Simulation summary

We ran HSE06 on Al2CTe (space group R3m) (+4.5% shear strain between [1-100] and [0001]) and found that its calculated band-gap energy is 0.25 eV.